Formula, Symmetry, Case, Method, Remark, Result
MgYAu2, P63/mmc, "(10-10) surface, 12.0 Å film", SOGGA, doubtful: it includes the strain energy of another functional's geometry, γ_surf 1.56 J m-2
In3AuSr3Ge2(10-10) surface, #189, 13.0 Å film, BLYP, -, theoretical bandgap 0.00 eV
CaOBr, -, "substitutional Se impurity at the Br site in a sheet, 1 in 8", r²SCAN, -, theoretical largest eigenvalue gap in the neighborhood of the Fermi level 1.392 eV; theoretical energy of the lowest unoccupied state relative to the highest occupied state 0.450 eV
Pt9VSc2, #123, "neutral C interstitial defect, 24-atom cell", r²SCAN, doubtful, cell spin magnetic moment 1.993 Bohr magnetons
NbOBr2, #2, -, rev-vdW-DF2, -, theoretical direct band gap 0.840 eV
Co2ErGe2, #139, -, MACE-MPA-0 (machine-learned potential), -, volume per atom 15.7 Å3/atom
Ga9Zn3Sr, #2, -, GGA-PBEsol, -, a-axis length 5.082 Å; b 6.709 Å; unit-cell parameter c 7.903 Å
SnNbTi2, #123, "substitutional Mo impurity at the Ti site, 1 in 16", r2SCAN+SOC, doubtful: it includes the strain energy of another functional's geometry, substitutional energy 0.51 eV
SnMn2Sr2O8(110) surface, #12, 15.5 Å film, GGA-PBEsol, -, electron affinity (EA) 3.34 eV
InGa3Al2N6, P31m, "(10-10) surface, 4.8 Å film", r2SCAN+rVV10, -, ionization energy 5.86 eV
ordered PbS0.2Se0.6Te0.2(100) surface, #107, 6.5 Å film, GGA-PBEsol, -, γ_surf 0.47 J m-2
In3CuCa3Si2(10-10) surface, #189, 12.5 Å film, HSE03, -, N(E) within ~0.2 eV of E_F 0.263 states/eV per atom
NiPd2(001) surface, #12, 11.6 Å film, GGA-PBEsol, -, N(E) within ~0.2 eV of E_F 1.648 states/eV per atom; spin polarization near E_F -71.90 %; maximum local spin moment 0.943 Bohr magnetons
RhYBC, #129, "substitutional O impurity at the C site, 1 in 8", r²SCAN, -, a-axis length 3.707 Å; unit-cell parameter c 7.665 Å; avg. dopant–NN distance 1.453 Å; lattice volume change on a per-atom basis -0.489 %
Ir3MgSr2Sb4, #21, "substitutional Pd impurity at the Ir site (4-fold site), 1 in 9", HSE06, -, N(E) within ~0.4 eV of E_F 0.343 states/eV per atom
AlCuPt2, #123, "substitutional Zn impurity at the Al site, 1 in 8", vdW-DF2, doubtful: it includes the strain energy of another functional's geometry, substitutional energy 1.17 eV
In3Hg2Li3Se8, #81, -, SevenNet-0 (machine-learned potential), -, single-crystal elastic constant C44 16.64 GPa; Voigt-Reuss-Hill Poisson ratio ν_VRH 0.327; polycrystalline longitudinal sound velocity 3.010 km/s; isotropic aggregate V_S 1.525 km/s; Debye temperature from elastic constants 167.6 K
Ti4SiC2Sb, #187, -, r²SCAN, -, a-axis length 3.142 Å; unit-cell parameter c 12.99 Å; density ρ 5.462 g/cm³; average nearest-neighbour interatomic distance 2.299 Å; minimum interatomic distance 2.129 Å
Al3Ga3ScN7, #8, "neutral H interstitial defect, 42-atom cell", HSE06, -, theoretical largest eigenvalue gap in the neighborhood of the Fermi level 3.828 eV; theoretical energy of the lowest unoccupied state relative to the highest occupied state 0.000 eV
ordered PtS0.75Se1.25, -, two-dimensional (2D) nanosheet, HSE06, doubtful, ionization energy 6.25 eV
ordered In0.6Al0.4As0.2Sb0.8, #5, -, mBEEF, -, conduction-band effective mass 0.05 m_e
HfNb2Ge, Cmcm, "(001) surface, 8.1 Å film", GGA-PBEsol, -, γ_surf 2.38 J m-2
InLa2Ge(010) surface, #38, 4.6 Å film, r2SCAN+D3(BJ)-ATM, -, workfunction 3.01 eV
InZnScY, #216, -, HSE06, -, N(E) within ~0.4 eV of E_F 0.517 states/eV per atom